Simulation summary

monoclinic hafnia, Li_i–Ti_Hf complex, charge 0, spin 1/2, about C1 symmetry, nucleus: Li with 5 O at 1.86 to 2.10 Å, 1 Ti at 2.31 Å and 1 Hf at 2.66 Å, part of the defect, 2.31 Å from the atom with the most spin by r²SCAN on HSE06 geometries -> isotropic ⁷Li hyperfine coupling a 11.0 MHz, axial ⁷Li hyperfine coupling b (A∥ = a + 2b) 3.59 MHz, quadrupole coupling eQVzz/h of ⁷Li -0.20 MHz, net spin on the atom (in its Voronoi cell) 0.035 electrons
beta-Ga2O3 [C2/m], Fe on Ga's site next to Li on Ga's site, charge +1, spin 3, on the Ga site with 4 O at a mean 1.84 Å and the Ga site with 6 O at a mean 2.00 Å, about C1 symmetry, nucleus: Li with 4 O at 1.85 to 1.96 Å, part of the defect, 3.32 Å from the atom with the most spin by hybrid DFT (HSE06) -> isotropic ⁷Li hyperfine coupling a -0.73 MHz, axial ⁷Li hyperfine coupling b (A∥ = a + 2b) 0.49 MHz, quadrupole coupling eQVzz/h of ⁷Li 0.18 MHz, net spin on the atom (in its Voronoi cell) -0.003 electrons, net s spin on the atom (in its PAW sphere) -0.001 electrons, net p spin on the atom (in its PAW sphere) -0.001 electrons